tetragonal SrTiO3 in I4/mcm, Os on Ti's site, charge +1, spin 3/2, about C1 symmetry, nucleus: Os with 6 O at 1.93 to 1.96 Å, part of the defect and with the most spin / PBEsol on HSE06 geometries (remark: transition-metal guests' couplings missed their lab check; much of the isotropic part may be the PAW potential's error; the PAW potential made test molecules' isotropic parts too large; some of the distortion may be the host's own; the orbital term is left out, and may be large; the isotropic part lacks core polarization) / ¹⁸⁹Os isotropic hyperfine coupling constant -191 MHz
wurtzite ZnO in P63mc, Os on Zn's site, charge +3, spin 1/2, about Cs symmetry, nucleus: Os with 5 O at 1.79 to 2.07 Å, part of the defect and with the most spin / PBEsol on HSE06 geometries (remark: transition-metal guests' couplings missed their lab check; much of the isotropic part may be the PAW potential's error; the PAW potential made test molecules' isotropic parts too large; the orbital term is left out, and may be large; the isotropic part lacks core polarization) / ¹⁸⁹Os isotropic hyperfine coupling constant -198 MHz